Formula	Symmetry	Case	Theory	Electron work function [eV]	measured
Ca7Ge3N2(100) surface	Cmmm, orthorhombic	-	r²SCAN	2.49	-
eta-Hf3N2(01-15) surface	R-3m, rhombohedral	-	r²SCAN	3.26	-
Hf2YN3(0001) surface	P-3m1, trigonal	-	r²SCAN	3.61	-
Co5Fe2(20-3) surface	C2/m, monoclinic	-	r²SCAN	4.85	-
Fe13Ge2(11-1) surface	C2/m, monoclinic	-	r²SCAN	4.13	-
FeMn(001) surface	Pmma, orthorhombic	-	r²SCAN	4.06	-
Mn2Pd5Sn	Pbam	(041) surface	r²SCAN	4.62	-
GaMnFe2(112) surface	Immm, orthorhombic	-	r²SCAN	4.48	-
SnPd2Tm(331) surface	Fm-3m, cubic	-	r2SCAN+rVV10	3.49	-
AuPdLa(101) surface	Cmcm, orthorhombic	-	r²SCAN	3.18	-
Sn2Pr(110) surface	Cmmm, orthorhombic	-	r2SCAN+rVV10	4.10	-
Ni2MnGa	I4/mmm	(100) surface	r²SCAN	4.55	-
CoTaSi(112) surface	Pnma, orthorhombic	no spin	r²SCAN	4.63	-
Zr2MoIn	Fm-3m	(111) surface	r²SCAN	3.85	-
CoMoAs(111) surface	Pnma, orthorhombic	-	r²SCAN	4.34	-
φ-Al10Mn3(10-10) surface	-	-	r²SCAN	4.52	-
Zn2GdBaGe2(10-14) surface	P6_3/mmc, hexagonal	-	r²SCAN	3.40	-
RhMn2(001) surface	I4/mmm, tetragonal	-	r²SCAN	3.68	-
Y3N2	R-3m	(01-15) surface	r²SCAN	2.56	-
TaTiSi(131) surface	Fmmm, orthorhombic	-	r²SCAN	4.35	-
V7W2Mo2	C2/m	(53-1) surface	r²SCAN	4.07	-
Sn3Pd7Mn2(101) surface	I4/mmm, tetragonal	-	r²SCAN	4.48	-
half-Heusler ScPdSb	F-43m	(100) surface	r²SCAN	3.67	-
TlZr2C(10-10) surface	P6_3/mmc, hexagonal	-	r²SCAN	3.68	-
Cr2B	I4/mcm	(211) surface, no spin	r²SCAN	4.91	Cr2B (phase not stated): work function 2.46 eV (thermionic emission)
Ga4Ir2Mn(11-20) surface	R-3m, rhombohedral	-	r²SCAN	4.75	-
Al3TcZr2(21-30) surface	P6_3/mmc, hexagonal	-	r²SCAN	3.91	-
Ag3SrSb2(20-1) surface	C2/m, monoclinic	-	r²SCAN	3.89	-
Pt3Si(010) surface	Pnma, orthorhombic	-	r²SCAN	5.15	-
Sc2CuSi2	P4/mbm	(310) surface	r²SCAN	3.81	-
Ti2S3(10-1) surface	C2/m, monoclinic	-	r²SCAN	4.58	-
Co2ErB2(116) surface	I4/mmm, tetragonal	no spin	r²SCAN	3.70	-